With r²SCAN (VASP), we obtain for Mg on Cd's site at the I2 stacking fault on (0001) in CdSe in P63mc (charge 0) a relaxation volume Ω_rel in the bulk-like region distant from the fault of -5.6 Å^3.
Calculations on an O atom (bonded to 3 Ga; 3.16 Å from the defect) at an O vacancy holding two H (charge 0; as two H on metals; the missing O was bonded to 3 Ga; nearest metals Ga at 1.6 Å, Ga at 2.0 Å, Ga at 2.1 Å, Ga at 3.0 Å and Ga at 3.6 Å) in amorphous-phase Ga2O3 with DFT (r2SCAN) (remark: not checked against measurements; a learned potential made the glass; with the core hole its sign may differ) yield an initial-state O 1s core-level binding energy shift relative to the O average in the defect-free film of 0.42 eV and an initial-state chemical shift of the O 1s XPS binding energy from the same atom's defect-free value of 0.04 eV.
Calculations on layered hexagonal (held flat) ZnO with Cd on 25% of the cation sites (clamped to the wurtzite phase's (0001) plane at +1% biaxial strain, one quasi-random Zn36Cd12O48 cell) with DFT (r2SCAN) (remark: not checked against measurements) yield a lattice parameter a of 3.364 Å and a unit-cell dimension along the c axis of 4.910 Å.
Calculations on a Cl_{Te} center in ZnTe in F-43m, No. 216 (most stable configuration of each charge state) with hybrid DFT (HSE06) (remark: not checked against measurements) yield a ΔE_f (q = +1, E_F = E_VBM) at a hydrostatic volume change ΔV/V_0 = -1.5% of 14 meV, a ΔE_f (q = +1, E_F = E_VBM) at a hydrostatic volume change ΔV/V_0 = +1.5% of -18 meV, a change in defect formation energy at -2% biaxial strain in the (001) plane, most favorable orientation, charge state +1, Fermi level at the VBM of 64 meV, a change in defect formation energy at +2% biaxial strain in the (001) plane, most favorable orientation, charge state +1, Fermi level at the VBM of 62 meV, a ΔE_form (-1% strain, uniaxial stress ∥ [110], q = +1, E_F at VBM, most stable orientation) of 41 meV and a ΔE_form (+1% strain, uniaxial stress ∥ [110], q = +1, E_F at VBM, most stable orientation) of 7 meV.
With DFT (PBEsol), we obtain for layered hexagonal phase of GaN with an antimony cation fraction of 16.7%, constrained to stay flat (relaxed lattice parameters and positions (zero stress), one Ga40Sb8N48 SQS, no configurational averaging) (remark: the same calculation in HSE06 missed its lab check) a calculated bandgap (counting any defect levels) of 0.5 eV.
With detailed balance with unit sticking on optB88-vdW//rev-vdW-DF2, we obtain for SiF3N(CH3)2 adsorbed on Si/Ti-terminated Ti5Si3(0001) (remark: the same calculation in rev-vdW-DF2 missed its lab check on binding energies; the program warned about an electronic state) a desorption rate constant at 200 °C, log10(k/s⁻¹) of -3.1, a desorption rate constant at 300 °C, log10(k/s⁻¹) of 0.7 and a desorption rate constant at 400 °C, log10(k/s⁻¹) of 3.3.
With DFT (r2SCAN), we obtain for Cl at the Σ11 (113)[1-10] symmetric tilt grain boundary of fcc Au (0.71 nm² per solute atom) (remark: not checked against measurements) a free surface segregation energy E_seg (bulk Au substitutional reference, most stable site on either fracture surface, exothermic negative) of -2.58 eV.
Calculations on the vapor-phase conversion of RhH(CO)4 to Rh(N(CH3)2)(CO)4 by ligand exchange with SiH3N(CH3)2 (byproduct SiH4) with ωB97M-V//ωB97X-D3(BJ) (remark: not checked against measurements; DFT didn't confirm the whole path; part of the path wasn't followed, so the barrier may be higher) yield an enthalpy barrier at 298 K for the singlet channel relative to the free reactants of 182.1 kJ/mol.
With TASK, we obtain for P on Si's site near the interface of SiO2 on Si0.75Ge0.25(001) strained to Si (3.5 Å into the Si0.75Ge0.25 from interface 1) (remark: one site in one model; shallow levels aren't counted) a thermodynamically stable charge state for all Fermi levels in the Si0.75Ge0.25 gap of 1 e.
With ωB97M-V//r²SCAN+rVV10, we obtain for acetic acid adsorbed on AlN(10-10), with one NH2 on each top Al and one H on each top N (coverage 1.08 per nm², intact) (remark: not checked against measurements; at best metastable, as a reacted form is lower in r2SCAN+rVV10) an electronic adsorption energy ΔE_ads, exothermic negative of -0.60 eV.
Calculations on an O atom (neighbours Ga at 1.82 Å (which has 4 O), In at 2.09 Å (6 O), In at 2.14 Å (6 O)) in In-Ga-Zn oxide (amorphous, 3:2:1 metal atomic ratio) (undefected host, quenched structure no. 4, broadening width 1 eV, energies corrected to reproduce the experimental peak in ZnO) with r²SCAN with half a core hole (remark: such values missed their lab check; a learned potential made the glass) yield a photon energy at which the O K-edge absorption cross section first reaches 0.25 Mb of 531.79 eV, a normalized first moment of the O K-edge XAS spectrum over 528–548 eV of 538.71 eV, a photon energy of the 1st of 2 absorption maxima at the oxygen K edge of 534.1 eV and an energy of the 2nd of 2 maxima in the oxygen K-edge X-ray absorption spectrum of 539.2 eV.
With PBEsol on r²SCAN geometries, we obtain for dissolved Hf in OsAl in Pm-3m, No. 221 (element-rich limits at μ_i = μ_i(pure element) or where a vacancy formation energy reaches zero, other compounds neglected) (remark: the same calculation in r2SCAN missed its lab check) an equilibrium E_a for Al-vacancy-assisted diffusion from the ground-state site, Os-rich of 6.40 eV and an equilibrium activation energy for diffusion by the Al vacancy mechanism, relative to its most stable site (Al-rich limit) of 7.34 eV.
Calculations on the displacement of 2 H2O from [Co(C2H8N2)2(H2O)2]²⁺(aq) by C2H8N2(aq) to form [Co(C2H8N2)3]²⁺(aq) (ligand, in any protonation state: ethylenediamine) with LC-ωPBE-D3(BJ)/SMD//B3LYP-D4 with no outer waters (remark: the same calculation in ωB97M-V/SMD missed its lab check; the method's mean absolute error on like measurements is 10.4 log units) yield a log10 of the complex formation constant at 25 °C of 10.6.
With DFT (r2SCAN), we obtain for BAs in F-43m, No. 216 (under [111] uniaxial compressive stress) a strain energy at 23.1% compressive strain of 1012.2 meV atom⁻¹, a strain energy at 23.6% compressive strain of 1057.9 meV atom⁻¹, a strain energy at 24% compressive strain of 1094.7 meV atom⁻¹, a strain energy at 24.5% compressive strain of 1139.4 meV atom⁻¹, a strain energy at 25% compressive strain of 1183.5 meV atom⁻¹ and a strain energy at 26% compressive strain of 1266.0 meV atom⁻¹.
With ωB97M-V/C-PCM//B3LYP-D4, we obtain for Si-Si bond cleavage in SiH(SiH3)2-SiH3 (a cluster model of silicon) by HF2⁻ in aqueous solution (plus 6 explicit H2O, etchant conc. 1 M, proceeding associatively) (remark: this method missed its lab check) a free energy of the pre-reaction complex with respect to the isolated reactants at 25 °C of 37.3 kJ/mol, a Gibbs energy of activation Δ‡G for TS1 measured from the isolated reactants (formation of the Si-F bond, 25 °C) of 84.3 kJ/mol, a free-energy difference at 25 °C (first intermediate, an adduct, minus separated reactants) of 72.0 kJ/mol, a ΔG(separated reactants → Int2) at 25 °C, with the bond cleaved and a new substituent on the central atom of 116.9 kJ/mol, a Gibbs free energy of TS3 (2 H transfers) relative to the separated reactants at 25 °C of 127.5 kJ/mol and a ΔG_PC relative to isolated reactants (T = 25 °C) of -39.8 kJ/mol.
Calculations on the gas-phase addition reaction of MoO2Br2 with H2S giving MoO(OH)(SH)Br2 with transition-state theory with Eckart tunneling on ωB97M-V//ωB97X-D3(BJ) (remark: not checked against measurements; may be far slower at low pressure) yield a decadic logarithm of the reaction rate constant in cm³ per molecule per second at 100 °C in the high-pressure limit of -26.6, a decadic logarithm of the reaction rate constant in cm³ per molecule per second at 200 °C in the high-pressure limit of -24.0, a decadic logarithm of the reaction rate constant in cm³ per molecule per second at 300 °C in the high-pressure limit of -22.2 and a decadic logarithm of the reaction rate constant in cm³ per molecule per second at 400 °C in the high-pressure limit of -20.9.